DFT results

PBEsol predicts that Tl₂Ba (P6₃/mmc) has a computed E_g of 0.00 eV. HSE06@PBE predicts that Zn2HfSnO6 (P21/c) has a computed E_g of 4.20 eV.